DFT results

Compound & Case & Method & Remark & Result \\
\hline
zinc-blende Ge$_{0.5}$Si$_{0.5}$ & vacancy on Ge's site, ordered model, charge +2 & HSE06 (partly with r2SCAN force constants) + T-matrix & not checked against measurements; from a small supercell, whose images affect the defect strongly; the real, disordered material conducts heat much less well; a lower structure may have been missed; this charge state may not be the stable one; rough, as an atom is too loosely held to be harmonic & resonant frequency of phonon–defect scattering 1.4 THz \\
O-deficient, Lu-doped monoclinic ZrO$_2$ (P21/c), 12.5% of cation sites holding Lu and 3.12% of O sites empty for charge neutrality & stress-free, one quasi-random Zr28Lu4O62 cell & r2SCAN+rVV10 & - & average transverse effective charge Z*$_T$ of Lu 3.79 e; average transverse effective charge Z*$_T$ of Zr 5.22 e; average transverse effective charge Z*$_T$ of O -2.60 e \\
the gas-phase reaction P(OiPr)3 → PH(OiPr)2 + Me2CO & - & ωB97M-V//PBE0-D3(BJ) & not checked against measurements & one-step enthalpic barrier at 298 K 254.4 kJ/mol; ΔG‡ (298 K, 1 bar), one step 257 kJ/mol; ΔG‡ (500 K, 1 bar), one step 258 kJ/mol; ΔG‡ (700 K, 1 bar), one step 258 kJ/mol \\
H interstitial in 3:1:2 (In:Ga:Zn) amorphous In-Ga-Zn oxide & 168-atom sample no. 1, Fermi level at the conduction band minimum, against ½H2 & HISS & a learned potential made the glass; the activation energy is too high, to judge by measurements & sum of the lowest formation energy and the long-range migration barrier, charge +1 0.14 eV \\